Simulation summary

## amorphous In2O3, O atom (bonded to 4 In; 3.14 Å from the defect) at an O vacancy holding two H (charge 0; as two H on metals; the missing O was bonded to 4 In; nearest metals In at 2.1 Å, In at 2.2 Å, In at 2.4 Å, In at 2.9 Å and In at 3.9 Å)
r²SCAN results
remark: such values missed their lab check; a learned potential made the glass
quadrupole coupling C_Q of ¹⁷O: 3.23 MHz
field-gradient asymmetry η: 0.48

## a-GaZnO (Ga:Zn = 1:2), O atom (bonded to 1 Ga and 3 Zn; 3.48 Å from the defect) at an O vacancy holding two H (charge 0; as two H on metals; the missing O was bonded to 1 Ga and 3 Zn; nearest metals Zn at 2.0 Å, Ga at 2.2 Å, Zn at 2.3 Å, Zn at 2.3 Å and Ga at 3.3 Å)
LAK on r2SCAN geometries results
remark: such values missed their lab check; a learned potential made the glass
quadrupole coupling C_Q of ¹⁷O: 3.24 MHz

## amorphous phase of InGaZnO<sub>4</sub> (3 K/ps quench), O atom (bonded to 3 In and 1 Ga; 2.95 Å from the defect) at an O vacancy with one H 3.4 Å away (charge -1; as H on metal; the missing O was bonded to 2 Ga and 2 Zn; the metals nearest to the vacant site are Zn at 1.3 Å, Zn at 1.6 Å, Ga at 2.3 Å, In at 2.8 Å and Ga at 3.2 Å)
HSE06 on r2SCAN geometries results
remark: such values missed their lab check; a learned potential made the glass; it may ionize in a larger cell; metals trap two of the electrons, and in HSE06 such forms are almost never as stable as charge +1
quadrupole coupling C_Q of ¹⁷O: -2.62 MHz

## a-GaZnO (Ga:Zn = 5:1), O atom (bonded to 4 Ga; 3.54 Å from the defect) at an O vacancy holding one H (charge -1; as H on metal; the missing O was bonded to 2 Ga and 1 Zn; nearest metals Ga at 1.4 Å, Ga at 1.8 Å, Zn at 2.8 Å, Ga at 3.2 Å and Ga at 3.3 Å)
LAK on r2SCAN geometries results
remark: such values missed their lab check; a learned potential made the glass; metals trap two of the electrons
quadrupole coupling C_Q of ¹⁷O: -1.99 MHz